At the transition-state theory on HSE06-D3(BJ)//r2SCAN+rVV10 level, the etch step (*Si)2(*SiCl)SiCl + HCl(g) → (*Si)(*SiCl)SiCl2 + *SiH (HCl breaking the Si-Si back bond; biaxially strained by -2%) on Cl-terminated Si(100)-(2×1) (one Cl per dimer atom) (simulation cell of 1.14 nm²) (remark: r2SCAN+rVV10 missed its lab check on barriers; a higher saddle may lie on the way; a lower path may exist) shows a log10 of the forward rate per vacant site (s⁻¹) from the gas at a reactant partial pressure of 1 Torr and 25 °C of -26.0, a log10 of the forward rate per vacant site (s⁻¹) from the gas at a reactant partial pressure of 1 Torr and 250 °C of -13.7, a log10 of the forward rate per vacant site (s⁻¹) from the gas at a reactant partial pressure of 1 Torr and 600 °C of -7.0, a log₁₀ of the surface reaction rate constant k (s⁻¹) from the adsorbed state at 25 °C of -20.0 and a log₁₀ of the surface reaction rate constant k (s⁻¹) from the adsorbed state at 250 °C of -6.9.